Computed values

We ran DFT (r2SCAN) on the recoil ejection of H2O from the surface of reconstructed amorphous Al2O3 with OH (kick along the outward normal to the group H2O as a whole, which has 1 O-Al bond to the surface and whose O lies 1.98 Å below the highest atom, 1.11 nm² cell at 0 K) (remark: a learned potential made the glass; on a coarse k-mesh that may miss the band edges) and found that its calculated pre-kick E_gap of the slab is 4.21 eV.
We ran DFT (r2SCAN) on the recoil ejection of SiF from the surface of (2×1)-reconstructed silicon (100) surface with one fluorine atom bonded to each dimer atom (kick 50° from the outward normal at a random open azimuth to the group SiF as a whole, which has 3 Si-Si bonds to the surface and whose Si lies 1.51 Å below the highest atom, 1.18 nm² cell at 0 K) (remark: on a coarse k-mesh that may miss the band edges) and found that its calculated pre-kick E_gap of the slab is 1.44 eV.
When the recoil ejection of Mg from the surface of fluorinated MgO(111), with 13.1 bridging F per nm² (kick along the outward normal to the Mg atom, which has 3 Mg-O and 3 Mg-F bonds to the surface and lies 0.96 Å below the highest atom, 0.91 nm² cell at 0 K) is calculated with DFT (r2SCAN) (remark: on a coarse k-mesh that may miss the band edges), the calculated pre-kick E_gap of the slab is 6.27 eV.
We ran DFT (r2SCAN) on the recoil ejection of Hf from the surface of hydroxylated monoclinic HfO2(001), with 7.6 bridging OH per nm², then modified (OH replaced by F: 5.7 per nm²) (kick along the outward normal to the Hf atom, which has 4 Hf-O and 2 Hf-F bonds to the surface and lies 1.16 Å below the highest atom, 1.06 nm² cell at 0 K) (remark: on a coarse k-mesh that may miss the band edges) and found that its calculated pre-kick E_gap of the slab is 4.85 eV.